Computed values

| Formula | Space group | Case | Theory | Remark | Result | experimental value |
|---|---|---|---|---|---|---|
| ClO3ScSr2 | No. 129 | - | MACE-MPA-0 (machine-learned potential) | - | C44 32.83 GPa; Poisson's ratio (Voigt–Reuss–Hill average) 0.262; longitudinal wave velocity of the polycrystalline aggregate 5.504 km s⁻¹; transverse acoustic velocity v_T in polycrystalline form 3.126 km s⁻¹; Debye temperature derived from elastic moduli 400.4 K | - |
| Al2Sc | No. 194 | - | r2SCAN+rVV10 | - | density of electronic states g(E) within roughly 0.4 eV on either side of the Fermi level 0.549 states/eV per atom | - |
| CuNi | - | thin (001)-oriented layer, about 8 Å thick ({10-11} on the underlying hexagonal axes), with Ag for the outermost Cu | PBEsol | - | ⟨d_NN⟩ 2.427 angstrom; distance between the outermost atomic planes 7.585 angstrom; distance from a substituted site to the nearest host atom in the film 2.580 angstrom | - |
| InAl5 | P4/mmm | (110) surface, 8.3 Å film | HSE03 | - | calculated band gap 0.0 eV | - |
| Ba4SrAu | P21/m | - | MS0 | doubtful: it includes the strain energy of another functional's geometry | enthalpy of formation -0.2 eV/atom | - |
| CaGa4Pd2Ru | No. 166 | neutral Ga antisite on the Pd site, 32-atom cell, from the pure elements | LDA | doubtful: it includes the strain energy of another functional's geometry | formation energy 0.8 eV | - |
| (1 1 0)-oriented NiSiTh surface | No. 109 | 4.3 Å film | r2SCAN+rVV10 | - | EA 3.2 eV | - |
| Ag4PtTi7 | No. 12 | - | PET-OMat-S (machine-learned potential) | - | polycrystalline shear modulus in the Voigt-Reuss-Hill approximation 32.08 GPa; Young's modulus E in the Hill approximation 87.62 GPa; Γ-point frequency of the computational cell's topmost phonon branch 240.4 cm⁻¹; Poisson's ratio (Voigt–Reuss–Hill average) 0.365; longitudinal wave velocity of the polycrystalline aggregate 4.382 km s⁻¹; transverse acoustic velocity v_T in polycrystalline form 2.017 km s⁻¹ | - |
| cubic cesium hafnium bromide | - | - | r2SCAN | - | atomic volume 37 Å³/atom | - |
| Nb2Pt3S8Se2 | No. 164 | substitutional Bi on the Se site, 1 in 6 | optB88-vdW | - | density of electronic states g(E) within roughly 0.4 eV on either side of the Fermi level 0.354 states/eV per atom | - |
| MgN4Zr3 | No. 139 | substitutional P on the N site (next to 2 Mg and 4 Zr), 1 in 20 | r2SCAN+SOC | - | density of electronic states g(E) within roughly 0.4 eV on either side of the Fermi level 0.214 states/eV per atom | - |
| S3Sc4Si | No. 139 | substitutional P on the S site (site 1 of 2), 1 in 12 | r2SCAN | - | density of electronic states g(E) within roughly 0.4 eV on either side of the Fermi level 0.338 states/eV per atom | - |
| AuCuS3Se | No. 11 | - | PBEsol | - | lowest optical-branch frequency at the BZ center (negative for an imaginary mode) 70.57 cm⁻¹ | - |
| Ga2SSe | No. 160 | two-dimensional (2D) nanosheet, 1 layer | PET-OMAD-S (machine-learned potential) | doubtful: it includes the strain energy of another functional's geometry | enthalpy of formation -0.6 eV/atom | - |
| (1 1 0)-oriented AuBa2Cu surface | No. 38 | 9.7 Å film | HSE06 | - | calculated band gap 0.0 eV | - |
| YHfCo4 | F-43m | neutral Co-on-Hf antisite, 24-atom cell | r2SCAN | - | mean outward relaxation of the nearest neighbours around the defect -0.033 angstrom; maximum atomic displacement in the host lattice 0.187 angstrom | - |
| Al6As6GaP | No. 160 | neutral vacant As site (site 2 of 6), 42-atom cell | PBEsol | doubtful: the moment doesn't fit the electron count, so bands are partly filled on this k-mesh | total spin moment per cell 0.753 μ_B; largest local spin magnetic moment μ_spin 0.083 μ_B | - |
| Al2Cu4GaInO8 | No. 12 | - | SOGGA | doubtful: it includes the strain energy of another functional's geometry | alloy formation enthalpy from the P2/m parent compounds Cu2AlGaO4 and Cu2AlInO4 13.78 meV/atom | - |
| (1 0 0)-oriented Cu3Ni2Y2 surface | No. 12 | 8.8 Å film | LDA | - | electron work function 3.3 eV | - |
| O7Si2VZr | No. 5 | neutral Cu interstitial, 33-atom cell | PBEsol+DMFT | - | max. long-lived d moment (PM state) 2.920 μ_B; maximum instantaneous local moment of a d shell 2.995 μ_B | - |
| Y2Pd6B | P4/mmm | neutral Pd vacancy (12-fold site), 36-atom cell, from the pure elements | PBEsol | - | formation energy 1.8 eV | - |
| RbSO4F | P-1 | - | HSE06 | - | calculated largest eigenvalue gap in the neighborhood of the Fermi level 5.807 eV; calculated occupied-unoccupied gap 5.807 eV | - |
| CsRb4I5 | R-3m | (11-20) surface, 5.2 Å film | HSE06 | - | ⟨d_NN⟩ 3.552 angstrom; height difference between the highest and lowest nuclei in the film 2.631 angstrom; shortest interatomic distance 3.533 angstrom | - |
| (1 0 0)-oriented AuBaCoP surface | No. 129 | 3.8 Å film | PBEsol | - | ⟨d_NN⟩ 2.476 angstrom; height difference between the highest and lowest nuclei in the film 2.800 angstrom; shortest interatomic distance 2.051 angstrom | - |
| MnCr2TaO8 | Cmmm | (100) surface, 9.5 Å film | PBEsol | not the ground state | surface formation energy 1.0 J/m² | - |
| (1 0 0)-oriented GeSc5Te4 surface | No. 87 | 18.2 Å film | r2SCAN+D3(BJ)-ATM+SOC | - | electron work function 3.2 eV | - |
| (1 0 0)-oriented CaGe2Zn3 surface | No. 12 | 14.4 Å film | vdW-DF3-opt2 | doubtful: it includes the strain energy of another functional's geometry | surface formation energy 0.9 J/m² | - |
| anatase TiO2 | I41/amd | (101) surface, 7.0 Å film | HSE06 | - | surface formation energy 0.5 J/m² | TiO2 (anatase, I41/amd): mean surface energy = 0.7 J/m² |
| (0 1 0)-oriented AsRhZr surface | No. 62 | 7.8 Å film | MS-B86bl | - | density of electronic states g(E) within roughly 0.2 eV on either side of the Fermi level 0.552 states/eV per atom | - |
| Fe5CoNi4 | - | (110) film, about 8 Å thick ({310} on the underlying tetragonal axes) | PBEsol | - | density of electronic states g(E) within roughly 0.2 eV on either side of the Fermi level 0.974 states/eV per atom; spin polarization near the Fermi level -57.66 %; largest local spin magnetic moment μ_spin 2.978 μ_B | - |
| α-GaBr2 | Pnna | (001) surface, 15.0 Å film | HSE06 | - | EA 3.1 eV | - |
| Al3AsPSb | No. 21 | - | PBEsol | - | polycrystalline shear modulus in the Voigt-Reuss-Hill approximation 36.57 GPa; Young's modulus E in the Hill approximation 93.25 GPa; Poisson's ratio (Voigt–Reuss–Hill average) 0.275; Vickers hardness (empirical model) 5.522 GPa | - |